formula, system, functional, remark, average length of the bonds undergoing the stretching vibration [Å]
Si(110) surface with all other sites capped by H, "band of the Ge-Si stretch of SiH3 bonded to Ge (2 modes per cell) at the reacting site after the step Si2H6(g) → SiH3* + SiH3* (at two bonded surface atoms (bare Ge and bare Ge)), supercell cross-section 1.3 nm²", PBEsol, the product may have lower forms, 2.393